First-principles data

| compound | space group | theory | isotropic Eliashberg Tc [K] |
|---|---|---|---|
| Zr2Te3 | #148 | isotropic Eliashberg theory in PBEsol | 0.5 |
| Y8InS4 | I4/m | isotropic Eliashberg theory in r2SCAN | 0.0 |